Computed values

| crystal | symmetry | system | theory | calculated energy gap [eV] |
|---|---|---|---|---|
| orthorhombic SrCsCl₃(110) surface | Cmcm | t_film = 12.4 Å | HSE06@PBE | 6.1 |